DFT results

SOGGA gives NbNi3Ge2 in P63/mmc a V/N of 12.6 Å^3/atom.

DFT-PBEsol predicts that La2Pd2Ag intermetallic in No. 65 (lattice parameters set to La2Ni2Ag values) has an average DOS within approximately ±0.2 eV of the Fermi level of 0.662 states/eV per atom.

DFT-r2SCAN predicts that Li14N6O3P2 in No. 147 (-1.2% (0001) biaxial strain) has an E_strain of 2.138 meV per atom and a ⟨σ∥⟩ (tension positive) of -2.669 GPa.

DFT-HSE06 gives Ba2SrCaP2O in Cmcm an E − E(Immm ordering) of -7.985 meV per atom.

WC gives Ca2TaZrO6 (calcium tantalum zirconium oxide) in No. 146 (remark: doubtful: it includes the strain energy of another functional's geometry) an E_f of -3.12 eV/atom.

DFT-PBEsol gives ordered Mg0.25Zn0.75Se in No. 215 a bulk modulus B0 of 60 GPa.

B3LYP gives Cd2Mg6S5Te3 in No. 156 (+0.5% (0001) biaxial strain) a calculated energy band gap of 1.77 eV.

DFT-HSE06 gives GeIn4P2Te in No. 121 a calculated energy band gap of 0.58 eV.

DFT-r2SCAN gives Ag2InSbSe4 in Ama2 a hole effective mass mh* harmonically averaged over directions of 0.540 m_e and an E − E(I-4 ordering) of -13.56 meV per atom.

HSEsol predicts that orthorhombic tridymite (SiO2) in C2221 (+1% uniaxial strain along [100]) has a calculated energy band gap of 7.33 eV. Experiment gives unstrained SiO2 (amorphous, fused silica) a band gap of 9.0 eV (298 K).

r2SCAN+D3(BJ) predicts that ClOTi in No. 59 has a maximum distance from Ti to its first-shell neighbors of 2.071 Å.

DFT-r2SCAN predicts that Ti7CoCu8 intermetallic in No. 25 (ε_[001] = -3%, uniaxial) has an average DOS within approximately ±0.4 eV of the Fermi level of 0.630 states/eV per atom, an E_strain of 4.401 meV per atom and a longitudinal stress in uniaxial tension (+) or compression (−) of -3.405 GPa.

DFT-PBEsol gives MnCo2Tl3 in P4/mmm an average DOS within approximately ±0.2 eV of the Fermi level of 0.950 states/eV per atom, a spin polarisation of the electronic states near the Fermi level of -34.42 %, a VRH shear modulus G of 31.14 GPa, an E_Hill of 84.07 GPa, an elastic stiffness c11 of 129.4 GPa and an elastic stiffness c12 of 73.00 GPa.

SevenNet-0 (machine-learned potential) gives FeAlGe (iron aluminum germanide) in No. 131 a minimum optical phonon frequency ω_min at the Γ point (imaginary modes negative) of -89.58 cm^-1.

DFT-PBEsol gives TaNbMo12 in R-3 a V/N of 15.6 Å^3/atom.

DFT-r2SCAN predicts that CrRh6Ag intermetallic in No. 123 has a magnetic moment of 0.11 μB per atom.